Calculated properties

Compound	Space group	Case	Theory	Remark	Ionization potential [eV]
Cd$_3$HgS$_3$Se(010)	Cm	8.4 Å thick film	LDA	-	6.0
B$_4$P$_2$AsSb(11$\bar{2}$0)	R3m	8.4 Å thick film	r²SCAN+D4	-	5.2
W4MoS6Te4	Cm	sheet, 1 layer	HISS+SOC	doubtful	5.0
Sr$_2$YSbO$_6$(11$\bar{2}$0)	R$\bar{3}$	8.8 Å thick film	r²SCAN+D3(BJ)-ATM	-	5.9
Rb$_2$MgCdF$_6$(110)	Fm$\bar{3}$m	6.0 Å thick film	HSE12s	-	8.7
BaLaNO	R3m	(11-20) surface, 5.7 Å film	r²SCAN+rVV10	-	2.3
PbCdSnS$_3$(11$\bar{2}$0)	P3m1	6.0 Å thick film	MS0	-	4.9
Sn2PtS4Se2	-	neutral Se vacancy (next to 1 Pt and 2 Sn) in a sheet, 27-atom cell	PBEsol	doubtful	5.7
YScN$_2$(110)	I4$_1$/amd	16.6 Å thick film	AM05	-	2.7
Ba$_2$GaSnAs(010)	P2$_1$/m	4.6 Å thick film	PBEsol	-	3.4
Na5GaGe2	P21/m	(100) surface, 11.1 Å film	r²SCAN+SOC	-	2.5
MgCdHg$_3$S$_5$(11$\bar{2}$0)	R3m	6.2 Å thick film	r²SCAN	-	5.9
GaSF	P3m1	2D sheet, 2-layer stack	rVV10	doubtful	4.1
VCdI$_4$	C2/m	2D sheet, 1-layer	r²SCAN+D3(BJ)	-	5.4
ScIn2N3	P3m1	(11-20) surface, 3.5 Å film	AM05	-	4.3
HgZnSeTe(100)	Pmn2$_1$	8.5 Å thick film	r²SCAN	-	5.5
SbGaSe2Te	Pm	sheet, 2 layers	HSE06+D3	doubtful	6.0
SrZnF$_4$(001)	I4$_1$/a	8.7 Å thick film	HSE06	-	9.6
InGaSb$_2$(110)	Pmc2$_1$	11.6 Å thick film	HSE06	-	4.9
CaCuAs(11$\bar{2}$0)	P$\bar{6}$m2	4.1 Å thick film	LDA	-	3.6
Al$_5$P$_3$Sb$_2$(100)	Imm2	8.1 Å thick film	LDA	-	5.5
Mg$_8$SiSn$_3$(111)	Pm$\bar{3}$m	11.5 Å thick film	WC	-	3.4
ScIn$_3$GaN$_5$(100)	Imm2	3.4 Å thick film	HSE06	doubtful: the cells may differ in a second way, such as a distortion that only some of them made, so their differences needn't come from the stated change	5.3
Ba$_2$Sr$_2$P$_2$O(100)	I4/mmm	12.1 Å thick film	r²SCAN	-	2.2